Relaxed structures from a DFT study of these cases:
- Se on Si's site with added H near the interface of SiO2 on Si(001)
- Se on Si's site near the interface of SiO2 on Si(001)

They can include metastable forms and reference structures, such as a clean host or a free molecule. Learned potentials proposed many of the starting structures, and made any amorphous part.

A periodic cell (H7O86SeSi165, charge -1), relaxed in r2SCAN:
259
Lattice="12.1738 0 0 0 12.1738 0 -0.3008 0.1299 29.8115" pbc="T T T"
O 5.98 6.07 0.097
Si 9.366 11.249 0.113
O 3.819 1.39 0.203
Si 2.469 8.95 0.405
Si 2.269 0.924 0.538
O 10.429 10.094 0.479
Si 4.491 5.554 0.638
Si 11.736 7.678 0.632
Si 7.122 10.566 0.632
Si 5.296 1.923 0.698
Si 11.917 3.91 0.731
Si 7.467 6.619 0.672
Si 9.568 3.287 0.893
O 9.882 0.314 1
Si 2.331 10.982 1.68
Si 3.527 7.341 1.825
Si 6.121 0.082 1.925
Si 1.126 2.435 1.946
Si 7.211 8.588 1.934
Si 10.918 9.432 1.924
Si 8.422 4.969 2.033
Si 12.111 5.87 1.982
Si 4.829 3.737 2.069
Si 9.669 1.397 2.216
Si 4.18 11.561 3.148
Si 5.333 8.01 3.245
Si 0.524 10.416 3.166
Si 2.927 3.141 3.316
Si 1.773 6.641 3.261
Si 9.049 9.093 3.331
Si 7.813 0.69 3.433
Si 11.592 1.781 3.444
Si 6.652 4.288 3.408
Si 10.257 5.556 3.386
Si 1.133 8.549 4.547
Si 3.552 1.221 4.564
Si 6.001 6.18 4.647
Si 4.756 9.806 4.632
Si 10.889 3.677 4.689
Si 2.374 4.918 4.725
Si 8.448 10.961 4.669
Si -0.041 12.11 4.723
Si 7.214 2.486 4.786
Si 9.66 7.344 4.762
Si 1.786 0.609 6.021
Si 5.341 1.842 6.018
Si 0.529 4.306 6.048
Si 4.21 5.529 6.045
Si 11.53 7.97 6.024
Si 2.937 9.155 5.98
Si 6.599 10.371 6.013
Si 10.267 11.556 6.046
Si 9.078 3.073 6.074
Si 7.809 6.737 6.065
Si 9.678 1.229 7.397
Si 1.15 2.454 7.37
Si 4.786 3.677 7.388
Si 8.447 4.9 7.411
Si -0.065 6.134 7.396
Si 3.574 7.353 7.387
Si 7.205 8.562 7.413
Si 10.883 9.756 7.42
Si 2.363 10.967 7.385
Si 5.993 12.205 7.374
Si 7.829 0.645 8.733
Si 11.5 1.86 8.745
Si 2.96 3.082 8.745
Si 4.182 11.583 8.742
Si 6.621 4.268 8.753
Si 10.281 5.522 8.759
Si 1.758 6.724 8.756
Si 5.392 7.938 8.781
Si 9.044 9.146 8.773
Si 0.534 10.393 8.762
Si -0.072 0.053 10.119
Si 3.563 1.25 10.095
Si 7.248 2.461 10.121
Si 10.915 3.695 10.118
Si 2.362 4.891 10.125
Si 6.003 6.085 10.135
Si 9.645 7.31 10.14
Si 1.111 8.544 10.096
Si 4.786 9.775 10.118
Si 8.435 11.003 10.097
Si 5.399 1.844 11.443
Si 2.944 9.144 11.428
Si 1.746 0.663 11.488
Si 9.078 3.112 11.479
Si 0.559 4.304 11.507
Si 4.183 5.474 11.502
Si 7.827 6.676 11.517
Si 11.483 7.902 11.472
Si 6.616 10.394 11.465
Si 10.255 11.636 11.456
Si 3.703 7.387 12.736
Si 10.835 9.769 12.747
Si 9.691 1.307 12.836
Si 4.813 3.628 12.85
Si 0.02 6.137 12.842
Si 7.213 8.553 12.794
Si 2.335 10.959 12.77
Si 6.002 12.221 12.823
Si 1.177 2.483 12.898
Si 8.47 4.874 12.94
Si 9.012 9.214 14.122
Si 0.472 10.376 14.07
Si 4.163 11.508 14.125
Si 7.824 0.765 14.158
Si 10.399 5.548 14.194
Si 5.421 7.981 14.185
Si 11.499 1.913 14.25
Si 3.068 2.942 14.275
Si 6.586 4.225 14.276
Se 2.002 6.786 14.557
Si 8.361 11.083 15.425
Si 5.979 6.151 15.492
Si 9.72 7.42 15.451
Si -0.102 12.145 15.455
Si 3.61 1.06 15.604
Si 10.937 3.745 15.645
H 3.247 7.31 15.621
Si 4.772 9.755 15.562
Si 0.921 8.763 15.668
Si 7.157 2.405 15.755
Si 2.627 4.608 15.804
Si 7.94 6.59 16.646
Si 10.236 11.467 16.749
Si 1.804 0.1 16.819
Si 2.825 9.365 16.847
Si 6.436 10.931 16.771
Si 8.906 3.568 16.892
Si 5.539 1.053 16.996
Si 0.678 4.295 16.986
Si 11.153 8.536 16.954
Si 4.379 5.547 17.083
O 8.316 5.078 17.162
O 10.558 9.99 17.398
O 2.432 10.871 17.394
O 0.43 5.794 17.597
H 9.989 0.25 17.862
H 5.024 4.442 17.868
O 7.82 7.619 17.914
O 1.259 0.801 18.189
O 3.054 8.434 18.201
O 6.89 10.169 18.174
O 0.928 3.382 18.333
O 9.252 3.104 18.433
O 11.332 7.852 18.429
Si 4.14 7.312 18.666
Si 11.738 6.353 18.838
Si 7.02 8.685 18.814
O 10.414 5.456 19.011
O 5.525 8.104 19.002
Si 1.561 2.1 19.081
Si 4.596 1.37 19.193
O 3.178 2.21 19.251
Si 9.693 4.143 19.603
O 4.333 12.046 19.814
O 5.61 2.159 20.192
O 0.456 6.348 20.171
O 3.713 6.724 20.151
O 7.834 8.819 20.206
O 8.42 4.644 20.444
O 0.794 1.923 20.502
O 10.763 3.397 20.526
H 2.142 11.004 20.58
O 6.077 5.728 20.8
Si 3.468 11.397 21.045
O 7.993 1.472 21.069
H 2.42 7.974 21.116
O 8.709 11.147 21.139
O 10.585 0.859 21.164
Si 11.539 2.178 21.21
Si 4.709 6.36 21.393
Si 6.546 2.039 21.502
Si 7.279 4.93 21.523
Si 8.123 9.694 21.531
Si 9.096 0.444 21.656
Si 0.558 6.935 21.664
O 4.22 10.107 21.676
O 1.744 8.022 21.802
O 6.735 3.523 22.123
O 11.336 7.642 22.057
O 3.34 0.348 22.21
O 5.068 7.7 22.214
O 4.012 5.242 22.329
O 6.731 9.815 22.335
O 9.206 9.026 22.51
O 5.859 1.079 22.627
O 0.779 5.658 22.637
Si 5.238 9.262 22.589
O 11.777 2.635 22.747
O 7.783 5.845 22.766
Si 4.335 1.135 23.202
O 3.896 2.684 23.174
O 9.971 4.569 23.208
Si 10.402 8.232 23.218
O 9.005 0.549 23.273
Si 3.88 4.232 23.584
Si 10.999 3.508 23.865
Si 8.958 5.651 23.86
O 9.749 7.036 24.107
Si 1.077 5.302 24.176
O 11.291 9.151 24.221
O 4.975 9.434 24.19
O 2.459 4.501 24.296
O 11.284 0.236 24.46
Si 9.836 0.938 24.594
O 4.248 0.45 24.677
O -0.091 4.324 24.747
O 5.046 4.507 24.682
O 10.091 2.524 24.768
O 1.139 6.669 25.021
O 1.692 11.997 24.954
O 4.803 7.051 25.129
O 8.387 5.114 25.264
Si 5.431 8.507 25.443
O 7.059 8.492 25.594
Si 0.216 12.161 25.6
Si 3.084 12.276 25.75
Si 11.178 9.379 25.829
O 9.055 0.442 25.895
Si 4.946 5.619 25.857
O 9.584 9.429 26.088
O -0.244 10.752 26.296
Si 1.117 7.375 26.471
O 2.26 8.522 26.495
O 0.312 1.32 26.559
O 11.862 8.136 26.631
Si 8.069 9.262 26.611
O 2.909 1.395 26.72
Si 7.749 5.072 26.741
O 6.28 5.745 26.749
O 3.305 11.005 26.719
O 3.675 5.253 26.766
O 7.448 10.747 26.81
O 4.817 8.975 26.872
O 7.456 3.549 27.178
Si 3.322 9.479 27.25
Si 8.272 12.09 27.183
Si 1.558 1.927 27.452
O 1.751 3.548 27.61
O 1.381 6.206 27.582
O 7.266 1.032 27.758
Si 2.476 5.007 27.81
O 8.733 5.871 27.756
O 8.17 8.465 28.012
Si 7.285 2.515 28.402
O 9.321 11.719 28.355
Si 8.74 7.15 28.79
O 3.021 9.383 28.838
O 1.275 1.206 28.876
H -0.16 4.28 29.131
O 5.892 2.614 29.237
H 6.039 10.48 29.196
O 8.564 2.798 29.341
O 3.159 5.158 29.273
O 10.271 7.425 29.316
O 0.674 8.457 29.807

A periodic cell (H7O86SeSi165, charge +1), relaxed in r2SCAN:
259
Lattice="12.1738 0 0 0 12.1738 0 -0.3008 0.1299 29.8115" pbc="T T T"
O 0.988 8.318 0
O 5.991 6.059 0.104
Si 9.379 11.237 0.1
O 3.833 1.373 0.213
Si 2.482 8.941 0.402
Si 2.282 0.913 0.533
O 10.437 10.078 0.472
Si 4.501 5.543 0.636
Si 11.748 7.666 0.624
Si 7.134 10.552 0.621
Si 5.31 1.909 0.698
Si 11.929 3.897 0.726
Si 7.479 6.607 0.667
Si 9.581 3.273 0.885
O 9.894 0.291 1.007
Si 2.342 10.971 1.679
Si 3.539 7.331 1.824
Si 6.134 0.063 1.919
Si 1.137 2.421 1.942
Si 7.221 8.577 1.929
Si 10.926 9.419 1.915
Si 8.434 4.953 2.029
Si 12.123 5.857 1.976
Si 4.84 3.725 2.067
Si 9.681 1.382 2.21
Si 4.195 11.544 3.142
Si 5.346 7.997 3.241
Si 0.534 10.402 3.158
Si 2.939 3.125 3.311
Si 1.785 6.626 3.256
Si 9.058 9.081 3.324
Si 7.824 0.674 3.427
Si 11.605 1.764 3.436
Si 6.664 4.27 3.406
Si 10.268 5.542 3.378
Si 1.143 8.534 4.538
Si 3.565 1.203 4.555
Si 6.013 6.164 4.64
Si 4.773 9.79 4.632
Si 10.902 3.66 4.675
Si 2.384 4.902 4.719
Si 8.46 10.948 4.664
Si -0.032 12.092 4.715
Si 7.224 2.466 4.783
Si 9.671 7.33 4.752
Si 1.797 0.589 6.007
Si 5.349 1.815 6.014
Si 0.538 4.287 6.037
Si 4.222 5.508 6.037
Si 11.54 7.956 6.013
Si 2.947 9.139 5.97
Si 6.617 10.358 6.013
Si 10.278 11.54 6.04
Si 9.097 3.05 6.059
Si 7.822 6.722 6.055
Si 9.684 1.21 7.391
Si 1.153 2.431 7.355
Si 4.796 3.652 7.378
Si 8.469 4.88 7.386
Si -0.057 6.117 7.38
Si 3.588 7.334 7.373
Si 7.23 8.548 7.41
Si 10.894 9.74 7.414
Si 2.372 10.949 7.376
Si 6.002 12.183 7.384
Si 7.841 0.629 8.738
Si 11.508 1.832 8.736
Si 2.965 3.04 8.727
Si 6.652 4.231 8.72
Si 10.292 5.507 8.745
Si 1.769 6.702 8.737
Si 4.182 11.556 8.747
Si 5.41 7.923 8.76
Si 9.066 9.133 8.782
Si 0.541 10.385 8.751
Si 3.557 1.218 10.102
Si 7.257 2.448 10.128
Si 10.902 3.668 10.094
Si 2.385 4.865 10.091
Si 6.072 6.06 10.067
Si 9.664 7.285 10.145
Si 1.137 8.531 10.071
Si 4.799 9.749 10.118
Si 8.443 10.988 10.105
Si -0.073 12.207 10.123
Si 5.397 1.82 11.438
Si 4.269 5.399 11.402
Si 2.938 9.131 11.436
Si 1.741 0.615 11.503
Si 9.088 3.106 11.493
Si 0.582 4.212 11.46
Si 7.84 6.669 11.517
Si 11.509 7.943 11.466
Si 6.616 10.387 11.466
Si 10.256 11.625 11.466
Si 3.741 7.283 12.646
Si 4.851 3.618 12.844
Si -0.052 6.048 12.752
Si 7.191 8.541 12.792
Si 10.798 9.762 12.785
Si 2.297 10.915 12.825
Si 5.978 12.206 12.83
Si 9.685 1.297 12.851
Si 1.173 2.437 12.925
Si 8.506 4.891 12.953
Se 1.97 6.559 14.027
Si 8.966 9.204 14.15
Si 0.41 10.356 14.142
Si 4.119 11.535 14.145
Si 7.8 0.763 14.151
Si 5.375 7.974 14.176
Si 11.48 1.899 14.286
Si 3.073 2.975 14.267
Si 6.609 4.223 14.291
Si 10.401 5.599 14.295
Si 8.294 11.08 15.421
Si 5.977 6.159 15.487
Si 11.982 12.131 15.53
Si 3.572 1.093 15.631
Si 2.538 4.823 15.612
H 0.422 7.459 15.616
Si 9.723 7.5 15.561
Si 4.679 9.748 15.569
Si 10.912 3.74 15.684
Si 7.137 2.384 15.765
Si 0.704 8.868 15.93
Si 7.919 6.606 16.678
Si 1.747 0.15 16.84
Si 6.372 10.909 16.777
Si 10.079 11.558 16.835
Si 8.862 3.561 16.916
Si 2.745 9.398 16.92
Si 5.51 1.043 17.012
Si 0.635 4.438 16.961
Si 4.299 5.63 17.022
O 8.253 5.07 17.135
Si 10.971 8.751 17.224
O 2.389 10.921 17.411
O 0.339 5.905 17.607
H 4.716 4.365 17.7
O 10.272 10.149 17.68
H 9.799 0.476 17.802
O 7.791 7.617 17.948
O 1.219 0.891 18.186
O 1.121 3.49 18.2
O 3.015 8.45 18.238
O 6.854 10.165 18.169
O 9.197 3.115 18.453
O 11.193 7.923 18.605
Si 4.108 7.332 18.705
Si 6.997 8.697 18.845
Si 11.647 6.401 18.89
O 10.339 5.472 18.968
O 5.496 8.112 18.998
Si 1.593 2.192 19.056
Si 4.603 1.361 19.223
O 3.205 2.228 19.243
Si 9.642 4.168 19.617
O 4.312 12.04 19.816
O 5.635 2.148 20.188
O 0.393 6.317 20.193
O 3.689 6.711 20.161
O 7.817 8.844 20.219
O 8.376 4.67 20.449
O 0.788 2.071 20.45
O 10.747 3.454 20.511
H 2.123 11.022 20.599
O 6.044 5.73 20.809
O 10.602 0.902 21.124
O 8.012 1.5 21.076
H 2.392 7.97 21.117
O 8.719 11.171 21.12
Si 3.452 11.407 21.069
Si 11.533 2.238 21.196
Si 4.688 6.366 21.422
Si 6.558 2.041 21.518
Si 7.246 4.942 21.547
Si 8.121 9.729 21.544
Si 9.122 0.465 21.644
Si 0.525 6.933 21.683
O 4.204 10.117 21.69
O 1.686 8.051 21.767
O 6.717 3.528 22.135
O 11.298 7.624 22.071
O 3.338 0.373 22.213
O 5.055 7.723 22.202
O 6.72 9.849 22.33
O 3.989 5.259 22.359
O 9.201 9.056 22.517
O 5.864 1.072 22.625
Si 5.235 9.281 22.602
O 11.767 2.676 22.732
O 0.794 5.667 22.651
O 7.755 5.859 22.78
Si 4.343 1.142 23.215
O 3.913 2.693 23.174
O 9.956 4.592 23.208
Si 10.382 8.243 23.235
O 9.039 0.55 23.258
Si 3.872 4.232 23.609
Si 10.985 3.531 23.866
Si 8.938 5.666 23.871
O 9.711 7.058 24.121
Si 1.076 5.304 24.194
O 11.293 9.15 24.225
O 4.984 9.439 24.201
O 2.446 4.479 24.314
O 11.307 0.253 24.457
Si 9.853 0.942 24.591
O 4.259 0.451 24.683
O 5.043 4.51 24.698
O 10.085 2.533 24.759
O -0.108 4.342 24.753
O 1.153 6.67 25.035
O 1.708 11.998 24.96
O 4.817 7.053 25.127
O 8.373 5.111 25.268
Si 5.443 8.507 25.452
O 7.07 8.49 25.597
Si 0.23 12.166 25.602
Si 11.187 9.384 25.835
Si 3.098 12.277 25.76
O 9.065 0.436 25.883
Si 4.948 5.627 25.869
O 9.594 9.432 26.096
O -0.238 10.759 26.295
Si 1.125 7.38 26.485
O 2.27 8.523 26.508
O 0.324 1.325 26.561
O 11.871 8.142 26.639
Si 8.08 9.259 26.615
O 2.922 1.398 26.728
Si 7.745 5.07 26.748
O 3.322 11.006 26.73
O 3.672 5.273 26.774
O 6.279 5.748 26.767
O 7.456 10.743 26.816
O 4.831 8.971 26.882
O 7.455 3.547 27.184
Si 8.284 12.086 27.175
Si 3.336 9.48 27.255
Si 1.569 1.93 27.451
O 1.757 3.551 27.615
O 1.38 6.211 27.6
O 7.278 1.025 27.755
Si 2.476 5.011 27.815
O 8.74 5.862 27.759
O 8.18 8.462 28.017
O 9.335 11.719 28.349
Si 7.295 2.506 28.399
Si 8.752 7.143 28.784
O 3.039 9.382 28.847
O 1.286 1.207 28.879
H -0.144 4.266 29.129
O 5.908 2.602 29.247
H 6.039 10.462 29.195
O 8.577 2.785 29.34
O 3.163 5.151 29.281
O 10.282 7.41 29.318

A periodic cell (H7O86SeSi165, charge +1), relaxed in r2SCAN:
259
Lattice="12.1738 0 0 0 12.1738 0 -0.3008 0.1299 29.8115" pbc="T T T"
O 5.994 6.058 0.1
Si 9.381 11.235 0.097
O 3.837 1.373 0.206
Si 2.485 8.938 0.395
Si 2.286 0.912 0.527
O 10.441 10.076 0.469
Si 4.504 5.541 0.632
Si 11.751 7.665 0.62
Si 7.137 10.55 0.618
Si 5.314 1.909 0.691
Si 11.932 3.897 0.721
Si 7.481 6.606 0.666
Si 9.584 3.272 0.879
O 9.897 0.29 1.001
Si 2.347 10.97 1.671
Si 3.542 7.33 1.819
Si 6.138 0.064 1.914
Si 1.142 2.421 1.936
Si 7.225 8.576 1.927
Si 10.93 9.418 1.912
Si 8.437 4.952 2.025
Si 12.127 5.856 1.972
Si 4.845 3.724 2.063
Si 9.684 1.381 2.204
Si 4.199 11.544 3.137
Si 5.349 7.997 3.238
Si 0.539 10.401 3.152
Si 2.943 3.126 3.306
Si 1.789 6.626 3.251
Si 9.062 9.081 3.321
Si 7.828 0.675 3.422
Si 11.609 1.764 3.431
Si 6.668 4.27 3.402
Si 10.272 5.542 3.374
Si 3.569 1.204 4.55
Si 1.148 8.535 4.533
Si 6.017 6.164 4.636
Si 4.777 9.791 4.627
Si 10.907 3.661 4.67
Si 2.389 4.902 4.714
Si 9.676 7.33 4.748
Si 8.464 10.949 4.659
Si -0.027 12.092 4.709
Si 7.229 2.467 4.779
Si 1.802 0.59 6.002
Si 5.354 1.816 6.009
Si 0.543 4.288 6.033
Si 4.227 5.509 6.033
Si 11.545 7.957 6.009
Si 2.952 9.14 5.966
Si 6.622 10.359 6.009
Si 10.283 11.541 6.035
Si 9.102 3.051 6.054
Si 7.827 6.723 6.051
Si 9.69 1.212 7.386
Si 1.159 2.432 7.35
Si 4.801 3.653 7.374
Si 8.475 4.881 7.382
Si -0.051 6.119 7.376
Si 3.594 7.336 7.37
Si 7.235 8.55 7.406
Si 10.899 9.741 7.409
Si 2.377 10.951 7.371
Si 6.007 12.185 7.379
Si 7.846 0.631 8.733
Si 11.514 1.834 8.731
Si 2.971 3.042 8.723
Si 6.658 4.233 8.716
Si 10.298 5.509 8.74
Si 1.775 6.704 8.733
Si 0.546 10.387 8.746
Si 4.187 11.558 8.742
Si 5.416 7.925 8.757
Si 9.071 9.136 8.778
Si 3.563 1.22 10.098
Si 7.263 2.45 10.125
Si 10.909 3.67 10.088
Si 2.391 4.867 10.087
Si 6.078 6.062 10.064
Si 9.669 7.288 10.14
Si 1.143 8.534 10.067
Si 4.806 9.752 10.114
Si 8.448 10.992 10.101
Si -0.068 12.21 10.119
Si 5.403 1.822 11.434
Si 4.276 5.401 11.399
Si 2.944 9.134 11.431
Si 1.747 0.618 11.498
Si 9.095 3.109 11.488
Si 0.588 4.215 11.455
Si 7.846 6.673 11.513
Si 11.515 7.946 11.461
Si 6.622 10.392 11.463
Si 10.261 11.63 11.463
Si 3.748 7.287 12.642
Si -0.046 6.053 12.746
Si 9.692 1.302 12.849
Si 4.857 3.619 12.842
Si 7.198 8.546 12.787
Si 10.804 9.767 12.779
Si 2.304 10.918 12.82
Si 5.985 12.211 12.829
Si 1.18 2.44 12.919
Si 8.515 4.894 12.947
Se 1.974 6.564 14.021
Si 8.973 9.209 14.145
Si 0.416 10.359 14.136
Si 4.125 11.538 14.143
Si 7.807 0.769 14.152
Si 5.383 7.978 14.171
Si 11.488 1.905 14.284
Si 3.077 2.979 14.264
Si 6.62 4.224 14.285
Si 10.409 5.605 14.29
Si 8.299 11.084 15.419
Si 5.987 6.158 15.475
Si 11.989 12.135 15.524
Si 3.578 1.097 15.628
Si 2.542 4.828 15.607
H 0.427 7.46 15.615
Si 9.729 7.506 15.557
Si 4.685 9.751 15.566
Si 10.924 3.75 15.683
Si 7.151 2.393 15.769
Si 0.711 8.871 15.922
Si 7.924 6.612 16.669
Si 1.753 0.152 16.837
Si 6.376 10.914 16.776
Si 10.086 11.564 16.829
Si 8.88 3.575 16.921
Si 2.75 9.398 16.917
Si 5.517 1.05 17.008
Si 0.644 4.447 16.968
Si 4.306 5.639 17.004
O 8.276 5.085 17.142
Si 10.979 8.758 17.218
O 2.393 10.923 17.408
O 0.353 5.91 17.625
H 4.718 4.372 17.681
O 10.282 10.157 17.676
H 9.806 0.484 17.795
O 7.782 7.628 17.932
O 1.223 0.889 18.185
O 1.125 3.489 18.203
O 3.01 8.452 18.236
O 6.852 10.173 18.171
O 9.23 3.137 18.456
O 11.207 7.939 18.603
Si 4.103 7.327 18.696
Si 6.988 8.698 18.838
Si 11.678 6.426 18.912
O 10.375 5.494 19.026
O 5.487 8.12 18.992
Si 1.595 2.191 19.057
Si 4.61 1.365 19.218
O 3.208 2.223 19.246
Si 9.658 4.181 19.634
O 4.322 12.038 19.81
O 3.702 6.642 20.111
O 5.639 2.147 20.19
O 0.454 6.398 20.198
O 7.818 8.834 20.208
O 8.377 4.671 20.45
O 0.789 2.064 20.451
O 10.747 3.449 20.533
H 2.131 11.025 20.594
O 6.037 5.715 20.822
O 10.605 0.89 21.122
O 8.014 1.485 21.07
O 8.726 11.156 21.113
Si 3.466 11.413 21.062
Si 11.535 2.227 21.203
Si 4.661 6.354 21.401
Si 6.564 2.036 21.518
H 1.969 8.67 21.46
Si 8.116 9.718 21.534
Si 9.123 0.451 21.638
Si 7.246 4.939 21.551
Si 0.556 6.927 21.723
O 4.174 10.104 21.691
O 11.33 7.67 22.041
O 1.831 7.883 21.989
O 6.732 3.518 22.14
O 3.34 0.372 22.206
O 5.052 7.713 22.173
O 6.705 9.849 22.302
O 3.97 5.252 22.354
O 9.189 9.04 22.513
O 5.865 1.067 22.623
Si 5.227 9.262 22.584
O 11.771 2.651 22.743
O 0.744 5.633 22.664
O 7.765 5.855 22.781
Si 4.346 1.141 23.212
O 3.91 2.687 23.17
O 9.959 4.57 23.206
Si 10.392 8.246 23.217
O 9.037 0.531 23.252
Si 3.864 4.229 23.602
Si 10.981 3.508 23.872
Si 8.953 5.657 23.864
O 9.75 7.04 24.095
Si 1.061 5.278 24.205
O 11.291 9.158 24.216
O 4.984 9.426 24.184
O 2.437 4.464 24.313
O 11.303 0.241 24.454
Si 9.846 0.924 24.586
O 4.257 0.443 24.676
O 5.036 4.502 24.692
O 10.072 2.514 24.758
O -0.115 4.311 24.771
O 1.139 6.65 25.037
O 1.705 11.992 24.954
O 4.819 7.044 25.117
O 8.391 5.119 25.269
Si 5.443 8.499 25.439
O 7.07 8.484 25.588
Si 0.228 12.16 25.6
Si 11.184 9.381 25.829
Si 3.095 12.271 25.754
O 9.058 0.415 25.876
Si 4.949 5.619 25.862
O 9.591 9.425 26.087
O -0.239 10.754 26.294
Si 1.12 7.371 26.481
O 2.267 8.515 26.497
O 0.323 1.32 26.557
O 11.867 8.137 26.63
Si 8.077 9.252 26.609
O 2.921 1.393 26.72
Si 7.751 5.066 26.743
O 3.317 10.999 26.722
O 3.673 5.272 26.769
O 6.283 5.738 26.757
O 7.451 10.733 26.818
O 4.828 8.966 26.867
O 7.463 3.54 27.173
Si 3.333 9.471 27.244
Si 8.28 12.076 27.173
Si 1.569 1.927 27.446
O 1.76 3.548 27.61
O 1.381 6.208 27.601
O 7.279 1.02 27.752
Si 2.478 5.009 27.812
O 8.74 5.854 27.763
O 8.18 8.453 28.01
O 9.336 11.712 28.345
Si 7.299 2.503 28.392
Si 8.753 7.139 28.782
O 3.038 9.373 28.836
O 1.289 1.204 28.874
H -0.141 4.266 29.124
O 5.912 2.602 29.239
H 6.041 10.46 29.193
O 8.58 2.784 29.334
O 3.166 5.147 29.278
O 10.284 7.408 29.314
O 0.689 8.446 29.807
